[DFT (r2SCAN)] α-TiAu: total magnetic moment per atom = 0.00 μB/atom
[optB86b-vdW] Bi(NH₂)Se in Immm, No. 71: total magnetic moment per atom = 0.00 μB/atom
[DFT (r2SCAN)] Mg₂IrH₅ in I4mm, No. 107: total magnetic moment per atom = 0.00 μB/atom
[DFT (r2SCAN)] Ag₂PdCl₆ in P3̄1m, No. 162: total magnetic moment per atom = 0.00 μB/atom
[DFT (PBEsol)] TlSb in Fm3̄m, No. 225: total magnetic moment per atom = 0.00 μB/atom
[r²SCAN+rVV10] KLuZnPo₃ in Cmcm, No. 63: total magnetic moment per atom = 0.00 μB/atom
[DFT (r2SCAN)] LuYRh2 in Amm2: total magnetic moment per atom = 0.00 μB/atom
[r²SCAN+rVV10] La₂NiZnI in P6̄m2, No. 187: total magnetic moment per atom = 0.00 μB/atom